At the HSE06 on r²SCAN geometries level, an O atom (bonded to 1 In, 1 Ga and 1 Zn; 3.36 Å from the defect) at an O vacancy (charge +2; the missing O was bonded to 2 Ga and 2 Zn; nearest metals Zn at 1.8 Å, Zn at 2.5 Å, Ga at 2.5 Å, Ga at 2.6 Å and Zn at 3.5 Å) in low-density amorphous InGaZnO4 (5.24 g/cm³) (remark: such values missed their lab check; a learned potential made the glass; includes a lasting rearrangement of the glass) shows a quadrupole coupling C_Q of ¹⁷O of 5.69 MHz.